Simulation summary

Formula; Symmetry; Case; Theory; E_surf [J/m²]
(0001)-oriented hexagonal Rh3 Ru1 surface; P6_3/mmc; 4.3 Å film; GGA-PBEsol; 2.5